Calculated properties

compound & space group & case & functional & remark & result \\
\hline
TaMoW2CN3 & No. 156 & - & revPBE+SOC & - & calculated VBM–CBM gap 0.00 eV \\
ordered In0.2Al0.8P0.6As0.4 & No. 160 & neutral Al on the P site (next to 3 Al and 1 In), 40-atom supercell & DFT-r2SCAN & - & average outward breathing displacement of the defect's nearest neighbours 0.144 angstrom; maximum change in position of a host atom 0.168 angstrom \\
(010) ordered GeS0.5Te0.5 surface & No. 8 & 8.0 Å thick film & PBE0@PBE & - & calculated VBM–CBM gap 1.79 eV \\
(100) PdSeS surface & No. 29 & 8.8 Å thick film & DFT-r2SCAN & doubtful: it includes the strain energy of another functional's geometry & surface formation energy 0.50 J m-2 \\
ZrSnS3Se & No. 156 & neutral S vacancy (site 2 of 3), 24-atom cell, chemical potentials of the pure elements & MACE-MPA-0 (machine-learned potential) & doubtful: it includes the strain energy of another functional's geometry & energy of formation 1.31 eV \\
lithium hydroxide & No. 129 & sheet, 1-layer slab & PBE+D3(BJ) & - & ΔEf -1.55 eV per atom \\
In5GaSe6 & No. 8 & sheet, 2 ML & rVV10 & doubtful & EA 4.94 eV \\
RuCoPt3Al5 & No. 38 & - & DFT-PBE & - & total magnetic moment per atom 0.05 μB per atom \\